AgTlMnTe$_{2}$ in No. 22 | GGA-PBEsol | lattice constant a: 6.003 Å | lattice constant b: 6.006 Å | lattice constant c: 14.79 Å | density: 7.754 g/cm³ | mean distance to the nearest neighbour: 2.919 Å
ordered AlAs$_{0.2}$Sb$_{0.8}$ in No. 82 | evGW0@r²SCAN | calculated smallest direct gap: 2.319 eV
CaNi$_{3}$Si$_{2}$ in No. 191 | PET-OMat-S (machine-learned potential) | bulk modulus: 126 GPa
Ta2NbW5 in Fmm2 | HSE06 hybrid DFT | density of states within about 0.4 eV of the Fermi level: 0.472 states/eV per atom
Mg$_{3}$Mn$_{3}$Se$_{2}$Te$_{4}$ in No. 156 | MACE-MPA-0 (machine-learned potential) | bulk modulus: 37 GPa
C10H10Br2N2Pd in C2/m | r²SCAN+rVV10 | mean distance from the Br site to its first shell of neighbours: 2.469 Å
Zr$_{3}$Pd$_{2}$Ni$_{2}$Bi$_{2}$P$_{2}$ in No. 6 | TASK | density of states within about 0.4 eV of the Fermi level: 0.342 states/eV per atom
Ga$_{4}$B$_{3}$P$_{7}$ in No. 146 | GGA-PBEsol | electron effective mass: 0.31 m_e